{"formula": "ordered HgSe0.75Te0.25", "sg": "R3m", "xc": "DFT (LDA)", "remark": "without LO-TO splitting", "maximum zone-center phonon frequency (no LO-TO splitting) [cm-1]": 181}
{"formula": "NaCuHgGeSSe3", "sg": "P1", "xc": "DFT-r2SCAN", "remark": "without LO-TO splitting", "maximum zone-center phonon frequency (no LO-TO splitting) [cm-1]": 353}
{"formula": "ordered Ba0.5Sr0.5", "sg": "Cmmm", "xc": "MACE-MPA-0 (machine-learned potential)", "remark": "without LO-TO splitting", "maximum zone-center phonon frequency (no LO-TO splitting) [cm-1]": 82}
{"formula": "ZnCd5S2Te4", "sg": "P3m1", "xc": "DFT-r2SCAN", "remark": "without LO-TO splitting", "maximum zone-center phonon frequency (no LO-TO splitting) [cm-1]": 305}